Computed values

## Rb2TiBr4Cl2 (I4/mmm)
DFT-LDA results
direction-averaged optical dielectric constant: 3.940
direction-averaged n(0): 1.985